Q: What does LDA give for fluorite TiO2 (Fm-3m) (remark: doubtful: it includes the strain energy of another functional's geometry)?
A: The total-energy difference E − E_Pbcn is 221.8 meV atom⁻¹.

Q: What does optB88-vdW give for C1 Se2 (Cmce, no. 64)?
A: The total-energy difference E − E_Pbcn is -12.10 meV atom⁻¹.